First-principles data

Q: What does r²SCAN give for calcium on the aluminum site in Al3Nb [I4/mmm] (most stable of the symmetry-inequivalent sites, chemical-potential limits from the pure elements or the onset of spontaneous vacancies, other compounds neglected) (remark: not checked against measurements)?
A: The solution energy (Nb-rich, Ca from bulk Ca) is 2.00 eV and the solution energy (Al-rich, Ca from bulk Ca) is 2.64 eV.

Q: What does r2SCAN+rVV10 give for the band of the antisymmetric N-H stretch of weakly hydrogen-bonded NH2 bonded to Si (5 modes per cell) at the reacting site before the step N-MoF5* + NH3 → N-MoF4(NH2)* + HF (earlier: MoF6 binds at N-H and loses F as HF; one surface proton had also moved) on β-Si3N4(0001) with 6.0 NH2 and 6.0 NH per nm² (1.5 nm² cell) (remark: such values missed their lab check in r2SCAN+rVV10; rough for a hydrogen-bonded group)?
A: The anharmonic wavenumber (Morse estimate) is 3450 cm-1.

Q: What does PBE0-D3(BJ)//ωB97X-D3(BJ) give for the gas-phase dissociative ionization e⁻ + LaCl2(OEt) → LaCl(OEt) + Cl⁺ + 2 e⁻ (remark: not checked against measurements)?
A: The thermochemical threshold energy at 0 K is 18.19 eV.

Q: What does HSE06 on r2SCAN geometries give for an H atom (neighbours Zn at 1.58 Å (which has 2 O), Zn at 2.07 Å (5 O); nearest O at 2.47 and 2.55 Å) at an O vacancy holding one H (charge -1; as H on metal; the missing O was bonded to 1 In and 3 Zn; nearest metals Zn at 1.3 Å, In at 2.0 Å, Zn at 2.1 Å, Zn at 2.3 Å and Zn at 3.1 Å) in amorphous In-Zn oxide (In:Zn = 1:3) (remark: such values missed their lab check, which had only other elements; a learned potential made the glass; it may ionize in a larger cell; metals trap two of the electrons, and in HSE06 such forms are almost never as stable as charge +1)?
A: The quadrupole coupling C_Q of ²H is 0.059 MHz and the field-gradient asymmetry η is 0.12.

Task: estimate the r²SCAN result for an ordered alloy with Al substituting for 1 of 16 Ru atoms in Ru [P6_3/mmc] (cell formula Ru15Al, SG P-6m2, charge 0, tensile axis [0001], other σij = 0) (remark: run without spin, though a magnetic state lies lower at the highest stress).
Answer: strain energy (at 1% tensile strain) 2.0 meV/atom, strain energy (at 2.5% tensile strain) 12.4 meV/atom, strain energy (at 5% tensile strain) 47.3 meV/atom, strain energy (at 7.5% tensile strain) 99.8 meV/atom, strain energy (at 10% tensile strain) 164.1 meV/atom and strain energy (at 12.5% tensile strain) 232.2 meV/atom

Task: estimate the r2SCAN ΔSCF on r2SCAN+rVV10 geometries result for a Sn atom (bonded to 4 N) of intact adsorbed Sn(NMe2)4 on fluorinated monoclinic HfO2(-111) with a surface F density of 18.3 × 10¹⁴ cm⁻² (coverage 0.76 × 10¹⁴ cm⁻²) (remark: its lab check passed, but had no case like this; the surface is metastable, as it has a lower form; its calibration, in a metal, may not carry over; a bond of the surface opens).
Answer: core-level Sn 3d5/2 binding energy (from the vacuum level of the adsorbate-free surface, calibrated to one measured line) 494.14 eV

Task: estimate the r2SCAN+rVV10//rev-vdW-DF2 result for the reaction IrF6* → IrF5* + F* on Ir(211) precovered with 7.3 CO per nm² (1.09 nm² cell) (remark: the same calculation in rev-vdW-DF2 missed its lab check on clean surfaces' barriers; the layer has a lower arrangement that the search missed; the barrier may be too high, as the path starts above the reactants' lowest state; the layer rearranges into a higher form than its reference, and a lower one may exist; it binds differently on the clean surface).
Answer: energy of the transition state less that on the clean surface, both relative to the gas 1.13 eV

Task: estimate the DD-PBE0 on HSE06 geometries result for cadmium on the gallium site neighboring iron on the gallium site in wurtzite GaN [P6_3mc] (charge -1, spin 5/2, about Cs symmetry, nucleus: Ga with 4 N at 1.90 to 1.95 Å, 3.24 Å from the atom with the most spin, mean of 2 alike) (remark: the isotropic part lacks core polarization).
Answer: isotropic ⁶⁹Ga hyperfine coupling a 6.47 MHz and axial ⁶⁹Ga hyperfine coupling b (A∥ = a + 2b) 0.89 MHz